Compound; System; Theory; Remark; Quadrupole coupling C_Q of ⁷¹Ga [MHz]
amorphous InGaZnO4 (cooled at 3 K/ps); "Ga atom (bonded to 4 O; 3.12 Å from the defect) at an O vacancy holding one H (charge +1; as H on metal; the missing O was bonded to 2 In and 1 Zn; nearest metals Zn at 2.1 Å, In at 2.1 Å, In at 2.1 Å, Ga at 3.0 Å and Zn at 3.5 Å)"; HSE06 on r2SCAN geometries; "such values missed their lab check; a learned potential made the glass"; -21.8